formula  space group  method  interband ε2 at 3 eV  interband ε2 at 5 eV
RuTa₂V  No. 123  r2SCAN  22  14